DFT results

At the DFT-HSE06 level, interstitial Cr in C (Fd-3m) (remark: a lower state may be missing; this method missed its lab check on levels) shows a zero-phonon line for hole capture in charge state -1 of 3.76 eV, a relaxation energy for hole capture in charge state -1 of 0.15 eV, a mean energy of the phonons coupled to hole capture by a centre of charge -1 of 112 meV, a lower bound to the Huang-Rhys S factor for hole capture at a centre in charge state -1 of 1.3, a classical hole capture barrier from the configuration coordinate diagram (initial charge -1) of 22.34 eV and a vertical emission energy for radiative hole capture by the -1 state of 3.61 eV.
According to DD-RSH-CAM, F on C's site in 4H-SiC (P63mc) (on the 2b site with 4 Si neighbours at a mean 1.88 Å) (remark: a charge may not be stable) has a ZPL of the conduction-band-to-defect transition (initial charge state +2) of 2.07 eV, a reorganisation energy λ for electron capture by a centre of charge +2 of 0.66 eV, an average phonon energy for electron capture in charge state +2 of 41 meV, a lower bound on the HR factor for electron capture at charge +2 of 16.3, a classical energy barrier to non-radiative electron capture by the defect in charge state +2 of 0.74 eV and a PL peak position for radiative electron capture by the +2 charge state of 1.40 eV.
According to r2SCAN with HSE06 band edges, the point defect Ni_In in Al₇InN₈ (Cm, #8) (an ordered alloy) (remark: this method missed its lab check on levels) has a zero-phonon line for hole capture in charge state -1 of 2.72 eV, a relaxation energy for hole capture in charge state -1 of 0.53 eV, a mean energy of the phonons coupled to hole capture by a centre of charge -1 of 78 meV, a lower bound to the Huang-Rhys S factor for hole capture at a centre in charge state -1 of 6.8, a classical hole capture barrier from the configuration coordinate diagram (initial charge -1) of 2.28 eV and an emission FWHM at 300 K for hole capture in charge state -1 of 0.50 eV.
At the r2SCAN with HSE06 band edges level, Sb on Zr's site in ZrO2 (Pca21) (remark: this method missed its lab check on levels) shows a zero-phonon line for hole capture in charge state -1 of 2.94 eV, a relaxation energy for hole capture in charge state -1 of 0.95 eV, a mean energy of the phonons coupled to hole capture by a centre of charge -1 of 63 meV, a lower bound to the Huang-Rhys S factor for hole capture at a centre in charge state -1 of 15.1, a classical hole capture barrier from the configuration coordinate diagram (initial charge -1) of 1.04 eV and an emission FWHM at 300 K for hole capture in charge state -1 of 0.63 eV.
According to DD-RSH-CAM, the point defect Al_Ga in alpha-Ga₂O₃ (remark: a charge may not be stable) has a ZPL of the conduction-band-to-defect transition (initial charge state +1) of 4.46 eV, a reorganisation energy λ for electron capture by a centre of charge +1 of 1.70 eV, an average phonon energy for electron capture in charge state +1 of 55 meV, a lower bound on the HR factor for electron capture at charge +1 of 30.7, a classical energy barrier to non-radiative electron capture by the defect in charge state +1 of 1.13 eV and a PL peak position for radiative electron capture by the +1 charge state of 2.77 eV.
At the DFT-HSE06 level, the point defect Nb_Si in sinoite (Si₂ON₂) (remark: this method missed its lab check on levels) shows a ZPL of the conduction-band-to-defect transition (initial charge state +1) of 3.46 eV, a reorganisation energy λ for electron capture by a centre of charge +1 of 0.92 eV, an average phonon energy for electron capture in charge state +1 of 110 meV, a lower bound on the HR factor for electron capture at charge +1 of 8.3, a classical energy barrier to non-radiative electron capture by the defect in charge state +1 of 1.76 eV and a PL peak position for radiative electron capture by the +1 charge state of 2.54 eV.
At the r2SCAN+rVV10 with HSE06 band edges level, the point defect Hf_Mo in 2H-MoTe₂ shows a zero-phonon line for hole capture in charge state -2 of 0.70 eV, a relaxation energy for hole capture in charge state -2 of 0.06 eV and an emission FWHM at 300 K for hole capture in charge state -2 of 0.13 eV.
At the DFT-HSE06 level, interstitial O in wurtzite GaN (P63mc) (remark: a lower state may be missing; this method missed its lab check on levels) shows a ZPL of the conduction-band-to-defect transition (initial charge state +1) of 2.06 eV, a reorganisation energy λ for electron capture by a centre of charge +1 of 0.93 eV, an average phonon energy for electron capture in charge state +1 of 80 meV, a lower bound on the HR factor for electron capture at charge +1 of 11.7, a classical energy barrier to non-radiative electron capture by the defect in charge state +1 of 0.34 eV and a PL peak position for radiative electron capture by the +1 charge state of 1.13 eV.
At the DD-RSH-CAM level, the point defect Znᵢ in 2H-WSe₂ (P6₃/mmc, #194) (remark: a lower state may be missing; this method missed its lab check on levels) shows a zero-phonon line for hole capture in charge state 0 of 0.88 eV, a relaxation energy for hole capture in charge state 0 of 0.02 eV, a vertical emission energy for radiative hole capture by the 0 state of 0.85 eV and an emission FWHM at 300 K for hole capture in charge state 0 of 0.08 eV.
According to DD-RSH-CAM, interstitial H in 3R-MoS2 (R3m) (remark: a lower state may be missing; a charge may not be stable; not checked against measurements) has a zero-phonon line for hole capture in charge state 0 of 0.91 eV and a relaxation energy for hole capture in charge state 0 of 0.67 eV.
According to r2SCAN with HSE06 band edges, interstitial Ru in HfO2 (Pca21) (remark: a lower state may be missing) has a zero-phonon line for hole capture in charge state 0 of 3.55 eV, a relaxation energy for hole capture in charge state 0 of 1.10 eV, a mean energy of the phonons coupled to hole capture by a centre of charge 0 of 56 meV, a lower bound to the Huang-Rhys S factor for hole capture at a centre in charge state 0 of 19.7, a classical hole capture barrier from the configuration coordinate diagram (initial charge 0) of 1.37 eV and an emission FWHM at 300 K for hole capture in charge state 0 of 0.65 eV.
According to r2SCAN with HSE06 band edges, Pb on Hf's site in HfZrO4 (Cmmm) has a ZPL of the conduction-band-to-defect transition (initial charge state -1) of 2.69 eV, a reorganisation energy λ for electron capture by a centre of charge -1 of 1.01 eV, an average phonon energy for electron capture in charge state -1 of 72 meV, a lower bound on the HR factor for electron capture at charge -1 of 14.0, a classical energy barrier to non-radiative electron capture by the defect in charge state -1 of 0.71 eV and an emission FWHM at 300 K for electron capture in charge state -1 of 0.67 eV.
At the DD-RSH-CAM level, the point defect K_Si in zinc-blende GeSi (remark: not converged with the cell's size) shows a ZPL of the conduction-band-to-defect transition (initial charge state +1) of 0.65 eV, a reorganisation energy λ for electron capture by a centre of charge +1 of 0.06 eV, a PL peak position for radiative electron capture by the +1 charge state of 0.59 eV and an emission FWHM at 300 K for electron capture in charge state +1 of 0.13 eV.
At the DFT-HSE06 level, Na on Ga's site in GaAl7N8 (Cm) (an ordered alloy) shows a ZPL of the conduction-band-to-defect transition (initial charge state -1) of 3.39 eV, a reorganisation energy λ for electron capture by a centre of charge -1 of 0.74 eV, an average phonon energy for electron capture in charge state -1 of 76 meV, a lower bound on the HR factor for electron capture at charge -1 of 9.7, a classical energy barrier to non-radiative electron capture by the defect in charge state -1 of 2.38 eV and a PL peak position for radiative electron capture by the -1 charge state of 2.65 eV.
According to DFT-HSE06, the point defect Crᵢ in TiZrPb₂O₆ (R3m, #160) (remark: a lower state may be missing; this method missed its lab check on levels) has a ZPL of the conduction-band-to-defect transition (initial charge state +3) of 1.99 eV, a reorganisation energy λ for electron capture by a centre of charge +3 of 0.62 eV, an average phonon energy for electron capture in charge state +3 of 63 meV, a classical energy barrier to non-radiative electron capture by the defect in charge state +3 of 0.76 eV, a PL peak position for radiative electron capture by the +3 charge state of 1.37 eV and an emission FWHM at 300 K for electron capture in charge state +3 of 0.51 eV.
According to r2SCAN+rVV10 with HSE06 band edges, the point defect Ni_Zn in ZnTe (remark: this method missed its lab check on levels) has a ZPL of the conduction-band-to-defect transition (initial charge state 0) of 1.19 eV, a reorganisation energy λ for electron capture by a centre of charge 0 of 0.17 eV, an average phonon energy for electron capture in charge state 0 of 17 meV, a lower bound on the HR factor for electron capture at charge 0 of 10.2, a classical energy barrier to non-radiative electron capture by the defect in charge state 0 of 1.46 eV and an emission FWHM at 300 K for electron capture in charge state 0 of 0.23 eV.
At the r2SCAN with HSE06 band edges level, the point defect Ru_Al in Al₇ScN₈ (Cm, #8) (an ordered alloy, on the 2a site with 4 N neighbours at a mean 1.91 Å) shows a zero-phonon line for hole capture in charge state 0 of 2.75 eV, a relaxation energy for hole capture in charge state 0 of 0.74 eV, a mean energy of the phonons coupled to hole capture by a centre of charge 0 of 73 meV, a lower bound to the Huang-Rhys S factor for hole capture at a centre in charge state 0 of 10.1, a classical hole capture barrier from the configuration coordinate diagram (initial charge 0) of 1.35 eV and an emission FWHM at 300 K for hole capture in charge state 0 of 0.58 eV.
According to DFT-HSE06, the point defect Mnᵢ in α-Al₂O₃ (R3̄c, #167) (remark: a lower state may be missing; this method missed its lab check on levels) has a ZPL of the conduction-band-to-defect transition (initial charge state +4) of 7.23 eV, a reorganisation energy λ for electron capture by a centre of charge +4 of 1.10 eV, an average phonon energy for electron capture in charge state +4 of 93 meV, a lower bound on the HR factor for electron capture at charge +4 of 11.9, a classical energy barrier to non-radiative electron capture by the defect in charge state +4 of 8.54 eV and a PL peak position for radiative electron capture by the +4 charge state of 6.13 eV.
At the DD-RSH-CAM level, the point defect Sn_P in B3 AlP (remark: this method missed its lab check on levels) shows a zero-phonon line for hole capture in charge state -1 of 1.37 eV, a relaxation energy for hole capture in charge state -1 of 0.31 eV, a mean energy of the phonons coupled to hole capture by a centre of charge -1 of 43 meV, a lower bound to the Huang-Rhys S factor for hole capture at a centre in charge state -1 of 7.0, a classical hole capture barrier from the configuration coordinate diagram (initial charge -1) of 0.93 eV and a vertical emission energy for radiative hole capture by the -1 state of 1.07 eV.
According to DFT-HSE06, the point defect Pb_Si in low quartz (SiO₂) (remark: a charge may not be stable) has a zero-phonon line for hole capture in charge state -1 of 4.73 eV, a relaxation energy for hole capture in charge state -1 of 1.28 eV, a mean energy of the phonons coupled to hole capture by a centre of charge -1 of 88 meV, a lower bound to the Huang-Rhys S factor for hole capture at a centre in charge state -1 of 14.5, a classical hole capture barrier from the configuration coordinate diagram (initial charge -1) of 2.33 eV and a vertical emission energy for radiative hole capture by the -1 state of 3.45 eV.
At the r2SCAN with HSE06 band edges level, the point defect Cr_Ga in CuAu-ordered AlGaAs₂ (an ordered alloy) (remark: this method missed its lab check on levels) shows a zero-phonon line for hole capture in charge state -1 of 1.00 eV, a relaxation energy for hole capture in charge state -1 of 0.10 eV and an emission FWHM at 300 K for hole capture in charge state -1 of 0.17 eV.
At the DD-RSH-CAM level, Ru on W's site in 2H-WS2 (P63/mmc) shows a ZPL of the conduction-band-to-defect transition (initial charge state +1) of 1.26 eV, a reorganisation energy λ for electron capture by a centre of charge +1 of 0.19 eV, an average phonon energy for electron capture in charge state +1 of 21 meV, a lower bound on the HR factor for electron capture at charge +1 of 9.2, a classical energy barrier to non-radiative electron capture by the defect in charge state +1 of 1.52 eV and a PL peak position for radiative electron capture by the +1 charge state of 1.08 eV.
According to DD-RSH-CAM, interstitial Ru in h-BN (P63/mmc) (remark: a lower state may be missing; this method missed its lab check on levels) has a zero-phonon line for hole capture in charge state 0 of 3.44 eV, a relaxation energy for hole capture in charge state 0 of 0.81 eV, a mean energy of the phonons coupled to hole capture by a centre of charge 0 of 95 meV, a lower bound to the Huang-Rhys S factor for hole capture at a centre in charge state 0 of 8.6, a classical hole capture barrier from the configuration coordinate diagram (initial charge 0) of 2.12 eV and a vertical emission energy for radiative hole capture by the 0 state of 2.62 eV.
At the DFT-HSE06 level, the point defect Cl_O in tetragonal TiPbO₃ (on the 1b site with 1 Ti neighbours at a mean 1.76 Å) (remark: this method missed its lab check on levels) shows a zero-phonon line for hole capture in charge state 0 of 2.32 eV, a relaxation energy for hole capture in charge state 0 of 0.90 eV, a mean energy of the phonons coupled to hole capture by a centre of charge 0 of 83 meV, a lower bound to the Huang-Rhys S factor for hole capture at a centre in charge state 0 of 10.8, a classical hole capture barrier from the configuration coordinate diagram (initial charge 0) of 0.56 eV and a vertical emission energy for radiative hole capture by the 0 state of 1.42 eV.
According to r2SCAN with HSE06 band edges, Ru on W's site in WO3 (P21/c) has a zero-phonon line for hole capture in charge state -1 of 1.56 eV, a relaxation energy for hole capture in charge state -1 of 0.72 eV, a mean energy of the phonons coupled to hole capture by a centre of charge -1 of 70 meV, a lower bound to the Huang-Rhys S factor for hole capture at a centre in charge state -1 of 10.3, a classical hole capture barrier from the configuration coordinate diagram (initial charge -1) of 0.24 eV and an emission FWHM at 300 K for hole capture in charge state -1 of 0.57 eV.
According to DD-RSH-CAM, the point defect Tiᵢ in zinc-blende CdS (F4̄3m, #216) (remark: a lower state may be missing; this method missed its lab check on levels) has a ZPL of the conduction-band-to-defect transition (initial charge state +3) of 1.39 eV, a reorganisation energy λ for electron capture by a centre of charge +3 of 0.63 eV, an average phonon energy for electron capture in charge state +3 of 37 meV, a lower bound on the HR factor for electron capture at charge +3 of 16.9, a classical energy barrier to non-radiative electron capture by the defect in charge state +3 of 0.23 eV and a PL peak position for radiative electron capture by the +3 charge state of 0.76 eV.
According to DD-RSH-CAM, the point defect Cu_Cd in CdTe (remark: this method missed its lab check on levels) has a ZPL of the conduction-band-to-defect transition (initial charge state 0) of 1.21 eV, a reorganisation energy λ for electron capture by a centre of charge 0 of 0.21 eV, an average phonon energy for electron capture in charge state 0 of 14 meV, a lower bound on the HR factor for electron capture at charge 0 of 15.3, a classical energy barrier to non-radiative electron capture by the defect in charge state 0 of 1.18 eV and a PL peak position for radiative electron capture by the 0 charge state of 1.00 eV.
At the DD-RSH-CAM level, the point defect Ti_Ge in alpha-GeSe (Pnma, #62) (remark: this method missed its lab check on levels) shows a ZPL of the conduction-band-to-defect transition (initial charge state +1) of 0.82 eV.
At the DD-RSH-CAM level, the point defect Ba_Al in AlAs (remark: this method missed its lab check on levels) shows a zero-phonon line for hole capture in charge state -1 of 1.27 eV, a relaxation energy for hole capture in charge state -1 of 0.27 eV, a mean energy of the phonons coupled to hole capture by a centre of charge -1 of 27 meV, a lower bound to the Huang-Rhys S factor for hole capture at a centre in charge state -1 of 10.0, a classical hole capture barrier from the configuration coordinate diagram (initial charge -1) of 0.92 eV and a vertical emission energy for radiative hole capture by the -1 state of 1.00 eV.
At the DD-RSH-CAM level, the point defect Cu_Zn in ZnO (remark: this method missed its lab check on levels) shows a ZPL of the conduction-band-to-defect transition (initial charge state +1) of 3.36 eV, a reorganisation energy λ for electron capture by a centre of charge +1 of 0.85 eV, an average phonon energy for electron capture in charge state +1 of 66 meV, a lower bound on the HR factor for electron capture at charge +1 of 13.0, a classical energy barrier to non-radiative electron capture by the defect in charge state +1 of 1.85 eV and a PL peak position for radiative electron capture by the +1 charge state of 2.51 eV.
According to DD-RSH-CAM, the point defect W_La in hexagonal La₂O₃ (P3̄m1, #164) has a zero-phonon line for hole capture in charge state +2 of 3.94 eV, a relaxation energy for hole capture in charge state +2 of 1.30 eV, a mean energy of the phonons coupled to hole capture by a centre of charge +2 of 69 meV, a lower bound to the Huang-Rhys S factor for hole capture at a centre in charge state +2 of 18.7, a classical hole capture barrier from the configuration coordinate diagram (initial charge +2) of 1.33 eV and a vertical emission energy for radiative hole capture by the +2 state of 2.63 eV.
According to r2SCAN+rVV10 with HSE06 band edges, the point defect Si_Se in GeAsSe (Pnna, #52) has a ZPL of the conduction-band-to-defect transition (initial charge state +2) of 1.56 eV, a reorganisation energy λ for electron capture by a centre of charge +2 of 0.64 eV and an emission FWHM at 300 K for electron capture in charge state +2 of 0.43 eV.